## cubic (B1) Al0.67Sc0.33N with 8.33% cation-site Hf and 8.33% anion-site C substitution, zero pressure, one Al28Sc16Hf4C4N44 SQS
r2SCAN results
remark: the same calculation in r2SCAN+rVV10 missed its lab check
relative energy with respect to the wurtzite phase: 124.8 meV per formula unit

## tetragonal PbTiO3, Ta(Ti), chemical potentials referenced to the elemental phases
HSE06 results
remark: a hybrid suits this metal reservoir poorly; not checked against measurements
defect formation enthalpy with the Fermi energy at midgap: 0.11 eV